First-principles data

[rev-vdW-DF2] β-Si3N4(0001) with 6.0 NH2 and 6.0 NH per nm², band of the rock of CH3 bonded to C (mixed with the skeletal bend at Mo bonded to four N; the 4th highest in wavenumber of 4 such; one mode per cell) at the reacting site after the step N-H* + Mo(NtBu)2(NMe2)2 → N-Mo(NtBu)2(NMe2)* + HNMe2, 1.5 nm² cell (remark: such values missed their lab check in r2SCAN+rVV10; the product may have lower forms; less sure, as it couples to atoms that were held): harmonic wavenumber = 302 1/cm
[rev-vdW-DF2] α-cristobalite SiO2(101) with a single-silanol density of 4.9 nm⁻², band of the Si-O stretch of O bonded to Si and Zn (mixed with the Zn-O stretch of O bonded to Si and Zn; one mode per cell) at the reacting site before the step Zn-O-H* + HfCl4 → Zn-O-HfCl3* + HCl (earlier: ZnMe2 binds at O-H and loses Me as CH4, then H2O replaces the grafted group's Me with OH, releasing CH4), cell covering 1.6 square nanometres (remark: such values missed their lab check in r2SCAN+rVV10): harmonic wavenumber = 1042 1/cm
[rev-vdW-DF2] pristine m-HfO2(-111) surface, band of the rock of CH3 bonded to Si (the 3rd highest in wavenumber of 3 such; one mode per cell) at the reacting site after the step SiMe3(NMe2) → SiMe3* + NMe2*, cell covering 1.3 square nanometres (remark: such values missed their lab check in r2SCAN+rVV10; the product may have lower forms): harmonic wavenumber = 648 1/cm
[r²SCAN+rVV10] bare Ru(0001) surface, band of the skeletal bend at C bonded to two C, O and Ru (mixed with the skeletal bend at CH bonded to two C and Ru; the highest in wavenumber of 4 such; one mode per cell) at the reacting site after the step Cu(acac)2 → Cu(acac)* + acac*, cell covering 1.0 square nanometres (remark: such values missed their lab check in r2SCAN+rVV10; the product may have lower forms): harmonic wavenumber = 593 1/cm, harmonic band position after H → D exchange = 553 1/cm
[r²SCAN+rVV10] H-saturated Si(100)-2×1 (two H per dimer, one on each Si), band of the antisymmetric deformation of CH3 bonded to C (12 modes per cell) at the reacting site after the step Si-H* + Mo(NtBu)2(NMe2)2 → Si-Mo(NtBu)2(NMe2)* + HNMe2, cell covering 1.2 square nanometres (remark: the product may have lower forms): intensity-weighted mean harmonic frequency = 1478 1/cm, harmonic band position after H → D exchange = 1060 1/cm
[rev-vdW-DF2] bare Ir(111) surface, band of the Ir-F stretch of F bonded to Ir (mixed with the skeletal bend at B bonded to two F and Ir; one mode per cell) at the reacting site before the step F* + BF2* → BF3 (earlier: BF3 dissociates at its bond to F), cell covering 1.0 square nanometres (remark: such values missed their lab check in r2SCAN+rVV10): harmonic wavenumber = 510 1/cm
[DFT (PBEsol)] bare Mo(110) surface, band of the up-and-down vibration of H bonded to three Mo (mixed with the in-plane vibration of H bonded to three Mo; one mode per cell) at the reacting site after the step Me* → CH2* + H* (earlier: Me is adsorbed alone), cell covering 1.1 square nanometres (remark: such values missed their lab check in r2SCAN+rVV10; the product may have lower forms): harmonic wavenumber = 1212 1/cm
[r²SCAN+rVV10] 4H-SiC(0001) slab with one OH adsorbed on every first-layer Si atom, band of the rock of CH3 bonded to N (the higher in wavenumber of 2 such; 3 modes per cell) at the reacting site after the step O-H* + Hf(NMe2)4 → O-Hf(NMe2)3* + HNMe2, cell covering 1.0 square nanometres (remark: an idealized termination; the product may have lower forms): intensity-weighted mean harmonic frequency = 1266 1/cm